Computed values

baddeleyite (zirconium(IV) oxide), nitrogen–nitrogen defect pair (N_O–N_O), charge +3, spin 1/2, on the O site with 3 Zr at a mean 2.09 Å and the O site with 3 Zr at a mean 2.09 Å, about C1 symmetry, nucleus: O with 4 Zr at 2.05 to 2.34 Å, 3.64 Å from the atom with the most spin / HSE06 / ¹⁷O hyperfine coupling (A_xx + A_yy + A_zz)/3: -3.95 MHz / uniaxial hyperfine constant b of the oxygen-17 nucleus (A∥ = a + 2b): -1.82 MHz / e²qQ/h for ¹⁷O: 0.85 MHz / asymmetry parameter of the electric-field-gradient (EFG) tensor: 0.07 / Voronoi atomic spin population ρ: 0.012 electrons / spin-up minus spin-down s occupation in the atom's PAW sphere: 0.001 electrons
indium gallium zinc oxide (P2/m, #10), manganese on the gallium site (Mn_Ga), Ga and Zn ordered in rows, charge -1, spin 5/2, about Cs symmetry, nucleus: O with 1 Mn at 2.08 Å and 3 In at 2.15 to 2.18 Å, 2.08 Å from the atom with the most spin / DD-PBE0 on HSE06 geometries / ¹⁷O hyperfine coupling (A_xx + A_yy + A_zz)/3: -7.96 MHz / uniaxial hyperfine constant b of the oxygen-17 nucleus (A∥ = a + 2b): -0.79 MHz / e²qQ/h for ¹⁷O: 1.24 MHz / Voronoi atomic spin population ρ: 0.060 electrons
ordered Hf0.5Zr0.5O2 (Pc, #7), strontium–tungsten defect pair (Sr_Hf–W_Hf), polar orthorhombic phase, Hf and Zr in alternate (001) planes, charge +1, spin 1/2, about C1 symmetry, nucleus: O with 1 O at 2.08 Å, 2 Zr at 2.20 to 2.33 Å and 2 Hf at 2.21 to 2.24 Å, 2.08 Å from the atom with the most spin / r2SCAN on HSE06 geometries (remark: this charge is never the stable one; in a test radical the isotropic part was over 25% off the all-electron value) / ¹⁷O hyperfine coupling (A_xx + A_yy + A_zz)/3: -86.3 MHz / uniaxial hyperfine constant b of the oxygen-17 nucleus (A∥ = a + 2b): -58.1 MHz
alpha-aluminum(III) oxide, calcium–hafnium defect pair (Ca_Al–Hf_Al), charge +2, spin 1, about C1 symmetry, nucleus: O with 4 Al at 1.88 to 2.16 Å and 1 O at 2.13 Å, 7.15 Å from the atom with the most spin / HSE06 / ¹⁷O hyperfine coupling (A_xx + A_yy + A_zz)/3: -29.4 MHz / uniaxial hyperfine constant b of the oxygen-17 nucleus (A∥ = a + 2b): -39.4 MHz / e²qQ/h for ¹⁷O: -8.17 MHz / asymmetry parameter of the electric-field-gradient (EFG) tensor: 0.39 / Voronoi atomic spin population ρ: 0.477 electrons / spin-up minus spin-down s occupation in the atom's PAW sphere: 0.011 electrons
HfSiO4 (I41/amd), Co on Hf's site, charge +1, spin 3, about C1 symmetry, nucleus: O with 1 Si at 1.72 Å and 1 Hf at 2.41 Å, 2.34 Å from the atom with the most spin / DD-PBE0 on HSE06 geometries (remark: a lower, rearranged state exists; the ground state is unsure) / ¹⁷O hyperfine coupling (A_xx + A_yy + A_zz)/3: -14.2 MHz / uniaxial hyperfine constant b of the oxygen-17 nucleus (A∥ = a + 2b): -20.9 MHz / e²qQ/h for ¹⁷O: -13.8 MHz / Voronoi atomic spin population ρ: 0.885 electrons
B1 magnesium monoxide, sodium–titanium defect pair (Na_Mg–Ti_Mg), charge -1, spin 1, about C2v symmetry, nucleus: O with 4 Mg at 2.01 to 2.10 Å, 1 Ti at 2.13 Å and 1 Na at 2.23 Å, 2.13 Å from the atom with the most spin, mean of 2 alike / PBEsol on HSE06 geometries / ¹⁷O hyperfine coupling (A_xx + A_yy + A_zz)/3: 1.75 MHz / uniaxial hyperfine constant b of the oxygen-17 nucleus (A∥ = a + 2b): -2.28 MHz / e²qQ/h for ¹⁷O: 0.71 MHz / Voronoi atomic spin population ρ: 0.035 electrons
rutile TiO2 (P42/mnm), Rh on Ti's site, charge +1, spin 1, about Cs symmetry, nucleus: O with 3 Ti at 1.93 to 1.97 Å, 4.02 Å from the atom with the most spin, mean of 4 alike / r2SCAN on HSE06 geometries (remark: in a test radical the isotropic part was over 25% off the all-electron value) / ¹⁷O hyperfine coupling (A_xx + A_yy + A_zz)/3: -0.99 MHz / uniaxial hyperfine constant b of the oxygen-17 nucleus (A∥ = a + 2b): -0.93 MHz
monoclinic gallium sesquioxide, selenium on the oxygen site (Se_O), charge +1, spin 1/2, on the O site with 3 Ga at a mean 1.91 Å, about C1 symmetry, nucleus: O with 3 Ga at 1.85 to 1.93 Å, 3.26 Å from the atom with the most spin / HSE06 (remark: this charge is never the stable one) / ¹⁷O hyperfine coupling (A_xx + A_yy + A_zz)/3: -16.1 MHz / uniaxial hyperfine constant b of the oxygen-17 nucleus (A∥ = a + 2b): -5.36 MHz / e²qQ/h for ¹⁷O: 6.89 MHz / asymmetry parameter of the electric-field-gradient (EFG) tensor: 0.15 / Voronoi atomic spin population ρ: 0.035 electrons / spin-up minus spin-down s occupation in the atom's PAW sphere: 0.002 electrons
hexagonal La2O3 (P-3m1), Sb on La's site, charge +1, spin 1/2, about C3v symmetry, nucleus: O with 1 Sb at 1.99 Å and 3 La at 2.44 to 2.45 Å, 1.99 Å from the atom with the most spin / PBEsol on HSE06 geometries (remark: this charge is never the stable one) / ¹⁷O hyperfine coupling (A_xx + A_yy + A_zz)/3: 2.35 MHz / uniaxial hyperfine constant b of the oxygen-17 nucleus (A∥ = a + 2b): -0.62 MHz / e²qQ/h for ¹⁷O: -3.86 MHz / Voronoi atomic spin population ρ: 0.000 electrons
monoclinic HfO2 (P21/c), Ba on Hf's site next to C on O's site, charge +1, spin 1/2, on the O site with 3 Hf at a mean 2.08 Å, about C1 symmetry, nucleus: O with 1 C at 1.40 Å and 3 Hf at 2.23 to 2.40 Å, 1.4 Å from the atom with the most spin / r2SCAN on HSE06 geometries (remark: this charge is never the stable one; in a test radical the isotropic part was over 25% off the all-electron value) / ¹⁷O hyperfine coupling (A_xx + A_yy + A_zz)/3: -27.9 MHz / uniaxial hyperfine constant b of the oxygen-17 nucleus (A∥ = a + 2b): -16.9 MHz
α-quartz silicon(IV) oxide, nitrogen–sodium defect pair (N_O–Na_i), charge +1, spin 1/2, about C1 symmetry, nucleus: O with 2 Si at 1.59 to 1.62 Å, 2.74 Å from the atom with the most spin / DD-PBE0 on HSE06 geometries / ¹⁷O hyperfine coupling (A_xx + A_yy + A_zz)/3: -1.06 MHz / uniaxial hyperfine constant b of the oxygen-17 nucleus (A∥ = a + 2b): -2.00 MHz / e²qQ/h for ¹⁷O: -4.93 MHz / Voronoi atomic spin population ρ: 0.009 electrons
cubic Y2O3 (Ia-3), Al on Y's site, charge +1, spin 1/2, on the Y site with 6 O at a mean 2.28 Å, about C1 symmetry, nucleus: O with 3 Y at 2.23 to 2.34 Å, with the most spin / HSE06 / ¹⁷O hyperfine coupling (A_xx + A_yy + A_zz)/3: -42.1 MHz / uniaxial hyperfine constant b of the oxygen-17 nucleus (A∥ = a + 2b): -120 MHz / e²qQ/h for ¹⁷O: -14.4 MHz / asymmetry parameter of the electric-field-gradient (EFG) tensor: 0.07 / Voronoi atomic spin population ρ: 0.810 electrons / spin-up minus spin-down s occupation in the atom's PAW sphere: 0.011 electrons